DFT results

| compound | space group | system | functional | remark | result |
|---|---|---|---|---|---|
| La-Sn compound La2Sn5 | Cmmm | r2SCAN-optimized geometry with lattice parameters a < c < b | PBEsol + Boltzmann transport with a constant mean free path | the same calculation in r2SCAN missed its lab check; a component's sign depends on the scattering that is assumed; so anisotropic that a polycrystal's value can lie far from the mean | ordinary weak-field Hall coefficient at 295 K (negative if electron-like) (field along a) 1.88 ×10⁻¹⁰ m³/C; ordinary weak-field Hall coefficient at 295 K (negative if electron-like) (field along b) -2.44 ×10⁻¹⁰ m³/C; ordinary weak-field Hall coefficient at 295 K (negative if electron-like) (field along c) 9.42 ×10⁻¹⁰ m³/C; ordinary weak-field Hall coefficient at 295 K (negative if electron-like) (averaged over directions) 2.95 ×10⁻¹⁰ m³/C |
| c-silicon | - | cadmium in an interstitial position, charge +1, spin 1/2, about Td symmetry, nucleus: Cd with 10 Si at 2.53 to 2.80 Å, part of the defect and with the most spin | r2SCAN on HSE06 geometries | this charge is never the stable one; probably depends on the cell's size | net spin on the atom (in its Voronoi cell) 0.133 electrons |